DFT results

compound  symmetry  case  method  volume [Å³ per atom]
HfZrS4  P-3m1, trigonal  -  PET-OMAD-S+D3(BJ) (machine-learned potential)  20.3
Hf2PdSb3  P-4m2, tetragonal  -  HISS  21.9
GaPOS3  P1, triclinic  ε_[001] = -1.2%, uniaxial  vdW-DF  22.1
CdZn4Se4Te  R3m  -  Stillinger-Weber (force field)  24.8